DFT-PBEsol gives tetragonal Ca3PBrCl2 in P4/mmm a harmonic mean of the directional hole effective masses of 0.398 m₀, a G_VRH of 27.68 GPa, a Young's modulus (Voigt–Reuss–Hill average) of 68.17 GPa, a highest Gamma-point phonon wavenumber of the calculated cell of 284.8 cm-1, a mixing enthalpy with respect to Pm-3m Ca3PBr3 and Pm-3m Ca3PCl3 of 4.277 meV/atom and a ν (Hill average) of 0.232.
DFT (LDA) gives SrCa4Au2 in P21/m (remark: doubtful: it includes the strain energy of another functional's geometry) a formation energy of -0.49 eV atom⁻¹.
r2SCAN+SOC predicts that rhombohedral Zr4Cu3AuAlGa3 in R3m has a formation energy of -0.49 eV atom⁻¹.
DFT-PBEsol gives a neutral Sn vacancy (next to 6 Te) in Sn3Ge3STe5 in P1 (24-atom cell) an average outward relaxation of the first-neighbor shell around the defect of -0.087 Å and a greatest distance moved by any host atom of 0.408 Å.